Simulation summary

[HSE06] ceria (CeO₂) (No. 225), substitutional La on the Ce site (LaCe), La doping level: 25% (remark: doubtful): net spin moment of the cell = 0.111 μB, largest spin moment on one atom = 0.014 μB